{"formula": "adsorbate-free Ir(111)", "case": "C atom (in C8H13Pt; bonded to 3 H and C) of the adsorbed product of the step Pt(MeCp)Me3 → Pt(MeCp)Me2* + Me*, adsorbed at a surface density of 0.98 × 10¹⁴ per cm²", "xc": "RPBE ΔSCF on r2SCAN+rVV10 geometries", "remark": "its lab check passed, but had no case like this; the product may have lower forms", "binding energy of the C 1s photoemission line (zero at the Fermi level, calibrated using one measured line) [eV]": 284.39}
{"formula": "Ru(0001) slab with an ordered (2×2) overlayer of O adatoms in threefold hcp positions (¼ monolayer)", "case": "C atom (bonded to O and W; one of 3 alike) of intact adsorbed W(CO)6, adsorbed at a surface density of 0.99 × 10¹⁴ per cm²", "xc": "r2SCAN ΔSCF on r2SCAN+rVV10 geometries", "remark": "its lab check passed, but had no case like this; at best metastable, as a reacted form is lower", "binding energy of the C 1s photoemission line (zero at the Fermi level, calibrated using one measured line) [eV]": 286.14}
{"formula": "AlN (10-10) face with all top aluminum sites singly occupied by NH2 and all top nitrogen sites singly occupied by hydrogen", "case": "C atom (in CH3AlCl; bonded to 3 H and Al) of the adsorbed product of the step N-H* + AlMe2Cl → N-AlMeCl* + CH4, adsorbed at a surface density of 1.08 × 10¹⁴ per cm²", "xc": "PBEsol ΔSCF on r2SCAN+rVV10 geometries", "remark": "its lab check passed, but had no case like this; the product may have lower forms", "binding energy E_b of the carbon 1s level with respect to the vacuum level of the surface without adsorbates (calibrated to one measured line) [eV]": 287.90}
{"formula": "gaseous butane", "case": "C atom (bonded to 2 H and 2 C; one of 2 alike), single molecule in vacuum", "xc": "PBEsol ΔSCF on r2SCAN+rVV10 geometries", "vacuum-referenced C 1s core-level binding energy calibrated against one experimental peak [eV]": 290.55, "XPS chemical shift of C 1s vs. C bonded to 4 H in CH4(g) [eV]": -0.29}
{"formula": "TiN(111), with a full layer of O in the places of the next N, and H on one O in three", "case": "C atom (in C3H9Si; bonded to 3 H and Si; one of 3 alike) of the adsorbed product of the step O-H* + SiMe3(NMe2) → O-SiMe3* + HNMe2, coverage 1.08 per nm²", "xc": "PBEsol ΔSCF on r2SCAN+rVV10 geometries", "remark": "its lab check passed, but had no case like this; an idealized termination; the product may have lower forms; the hole is probably overscreened in this small cell", "binding energy of the C 1s photoemission line (zero at the Fermi level, calibrated using one measured line) [eV]": 284.43}
{"formula": "hydroxylated m-ZrO2(-111) at a bridging OH coverage of 4.5 nm⁻²", "case": "C atom (bonded to O and 2 C, and to O of the surface) of intact adsorbed hexafluoroacetylacetone (enol), adsorbed at a surface density of 0.75 × 10¹⁴ per cm²", "xc": "PBEsol ΔSCF on r2SCAN+rVV10 geometries", "remark": "its lab check passed, but had no case like this; at best metastable, as a reacted form is lower; a bond of the surface opens", "binding energy E_b of the carbon 1s level with respect to the vacuum level of the surface without adsorbates (calibrated to one measured line) [eV]": 293.37}
{"formula": "gaseous bis(tert-butylimido)bis(dimethylamido)tungsten (W(NtBu)2(NMe2)2)", "case": "C atom (bonded to N and 3 C; one of 2 alike), single molecule in vacuum", "xc": "RPBE ΔSCF on r2SCAN+rVV10 geometries", "remark": "its lab check passed, but lacked some of these elements", "vacuum-referenced C 1s core-level binding energy calibrated against one experimental peak [eV]": 290.91, "XPS chemical shift of C 1s vs. C bonded to 4 H in CH4(g) [eV]": 0.07}
{"formula": "adsorbate-free Cu(111)", "case": "C atom (in C2H6Si; bonded to 3 H and Si; one of 2 alike) of the adsorbed product of the step SiMe3* → SiMe2* + Me* (earlier: SiMe3(NMe2) dissociates at its bond to NMe2), adsorbed at a surface density of 1.14 × 10¹⁴ per cm²", "xc": "RPBE ΔSCF on r2SCAN+rVV10 geometries", "remark": "its lab check passed, but had no case like this; the product may have lower forms", "binding energy of the C 1s photoemission line (zero at the Fermi level, calibrated using one measured line) [eV]": 283.95}
{"formula": "amorphous SiO2 after drying, with 1.4 free OH/nm² and exposed, strained Si centers", "case": "C atom (bonded to 3 H and Si; C-Si 1.87 Å; one of 5 alike) of intact adsorbed SiMe3(NHSiMe3), adsorbed at a surface density of 0.69 × 10¹⁴ per cm²", "xc": "HSE06 ΔSCF on r2SCAN+rVV10 geometries", "remark": "its lab check passed, but had no case like this; one small patch, and a learned potential made the glass; the surface is metastable, as it has a lower form", "binding energy E_b of the carbon 1s level with respect to the vacuum level of the surface without adsorbates (calibrated to one measured line) [eV]": 290.62}
{"formula": "β-Si3N4(0001) with 6.0 NH2 and 6.0 NH per nm²", "case": "C atom (in C8H11O2Si; bonded to H and 2 C; one of 5 alike) of the adsorbed product of the step N-H* + SiPh(OMe)3 → N-SiPh(OMe)2* + MeOH, coverage 0.67 per nm²", "xc": "r2SCAN ΔSCF on r2SCAN+rVV10 geometries", "remark": "its lab check passed, but had no case like this; the product may have lower forms", "binding energy E_b of the carbon 1s level with respect to the vacuum level of the surface without adsorbates (calibrated to one measured line) [eV]": 288.99}
{"formula": "bare Rh(111)", "case": "C atom (bonded to H and 2 C, and to Rh of the surface) of intact adsorbed acetylacetone (enol), coverage 1.01 per nm²", "xc": "r2SCAN ΔSCF on r2SCAN+rVV10 geometries", "remark": "its lab check passed, but had no case like this", "binding energy of the C 1s photoemission line (zero at the Fermi level, calibrated using one measured line) [eV]": 284.18}
{"formula": "bare NiAl (110) substrate", "case": "C atom (in CO; bonded to O, and to Ni of the surface) of reacted Mo(CO)6 (split into C5MoO5 (on Al and Ni) and CO (on Ni)), adsorbed at a surface density of 1.08 × 10¹⁴ per cm²", "xc": "r2SCAN ΔSCF on r2SCAN+rVV10 geometries", "remark": "its lab check passed, but had no case like this; other products may be lower", "binding energy of the C 1s photoemission line (zero at the Fermi level, calibrated using one measured line) [eV]": 286.15}
{"formula": "amorphous Al2O3 with 7.2 OH per nm²", "case": "C atom (bonded to 3 H and O) of intact adsorbed SiMe3(OMe), coverage 0.90 per nm²", "xc": "HSE06 ΔSCF on r2SCAN+rVV10 geometries", "remark": "its lab check passed, but had no case like this; one small patch, and a learned potential made the glass; the surface is metastable, as it has a lower form", "binding energy E_b of the carbon 1s level with respect to the vacuum level of the surface without adsorbates (calibrated to one measured line) [eV]": 292.23}
{"formula": "bare C54-TiSi2(001)", "case": "C atom (bonded to O and W; C-O 1.15 Å, C-W 2.01 Å; one of 2 alike) of intact adsorbed W(CO)6, coverage 0.64 per nm²", "xc": "r2SCAN ΔSCF on r2SCAN+rVV10 geometries", "remark": "its lab check passed, but had no case like this; the thin slab distorts; the surface is metastable, as it has a lower form; at best metastable, as a reacted form is lower", "binding energy of the C 1s photoemission line (zero at the Fermi level, calibrated using one measured line) [eV]": 285.89}
{"formula": "clean Si(100)-p(2×2) surface with asymmetric dimers", "case": "C atom (in C3H9Si; bonded to 3 H and Si; one of 3 alike) of reacted SiMe3(NHSiMe3) (split into C3H9Si (on Si) and C3H10NSi (on Si)), adsorbed at a surface density of 0.85 × 10¹⁴ per cm²", "xc": "PBEsol ΔSCF on r2SCAN+rVV10 geometries", "remark": "its lab check passed, but had no case like this; other products may be lower", "binding energy E_b of the carbon 1s level with respect to the vacuum level of the surface without adsorbates (calibrated to one measured line) [eV]": 289.13}
{"formula": "amorphous HfO2 with 6.7 OH groups/nm²", "case": "C atom (bonded to 3 H and C) of intact adsorbed EtI, adsorbed at a surface density of 0.84 × 10¹⁴ per cm²", "xc": "PBEsol ΔSCF on r2SCAN+rVV10 geometries", "remark": "its lab check passed, but had no case like this; one small patch, and a learned potential made the glass", "binding energy E_b of the carbon 1s level with respect to the vacuum level of the surface without adsorbates (calibrated to one measured line) [eV]": 289.82}